Simulation summary

Q: What does r²SCAN give for Au1 La1 Mg1 P2 [P3m1]?
A: The static relative permittivity is 23.1.

Task: estimate the r²SCAN result for SnSbO4 [Cmmm].
Answer: static relative permittivity 26.5

Q: What does r2SCAN and r2SCAN+rVV10 give for dipotassium trisulfide (K2S3) [Cmc2_1]?
A: The static relative permittivity is 6.6.

Q: What does r²SCAN give for NASICON Na4Zr2Si3O12?
A: The static relative permittivity is 11.9.

Q: What does r2SCAN+U and HSE06 give for Co1 F6 Hf1 [R-3]?
A: The static relative permittivity is 5.9.

Task: estimate the r²SCAN result for BaSrPdO3 [C2/m].
Answer: static relative permittivity 14.8

Task: estimate the r²SCAN result for Li16 N8 O1 Ta2 [R-3].
Answer: static relative permittivity 9.4

Task: estimate the r2SCAN+U and HSE06 result for dititanium trisulfate (Ti2(SO4)3) [P-1].
Answer: static relative permittivity 7.4

Task: estimate the r2SCAN and r2SCAN+rVV10 result for Ag2 As1 P1 S4 [P1].
Answer: static relative permittivity 8.8

Task: estimate the r2SCAN and HSE06 result for potassium tetrafluorocuprate(II) (K2CuF4) [Cmce].
Answer: static relative permittivity 6.6

Task: estimate the r2SCAN and HSE06 result for La2 S6 Sc1 Ti1 [P2_1/c].
Answer: static relative permittivity 21.7

Task: estimate the r²SCAN result for Bi6 Mo1 O12 [R-3].
Answer: static relative permittivity 77.4

Q: What does r²SCAN give for cadmium selenite (CdSeO3) [Pnma]?
A: The static relative permittivity is 10.7.

Q: What does r2SCAN and HSE06 give for Bi1 Cu1 F6 [R-3]?
A: The static relative permittivity is 11.3.

Task: estimate the r²SCAN result for PbB2O3F2 [P31m].
Answer: static relative permittivity 12.7

Q: What does r2SCAN and r2SCAN+rVV10 give for Nb1 Se4 Tl3 [I-43m]?
A: The static relative permittivity is 18.5.

Task: estimate the r²SCAN result for K1 Nb1 S2 [P6_3/mmc].
Answer: static relative permittivity 11.6

Q: What does r2SCAN and r2SCAN+rVV10 give for O8 Pb2 Ti3 [C2/m]?
A: The static relative permittivity is 52.4.

Q: What does r²SCAN give for zinc-blende AlP [F-43m]?
A: The static relative permittivity is 9.5.
In the lab, it shows a static permittivity of 9.8 (zincblende).

Q: What does PBEsol+U give for La1 O6 Rh1 Sr2 [P2_1/c]?
A: The static relative permittivity is 30.8.

Q: What does r2SCAN and r2SCAN+rVV10 give for Cu1 In3 Se5 [P1]?
A: The static relative permittivity is 11.8.

Q: What does r²SCAN give for Mo1 O12 Se3 Y2 [P-1]?
A: The static relative permittivity is 10.8.

Task: estimate the r²SCAN result for Ca3 Li1 O6 Sb1 [R-3c].
Answer: static relative permittivity 15.6

Q: What does r²SCAN give for Ca3 Mo1 O6 [R-3]?
A: The static relative permittivity is 15.7.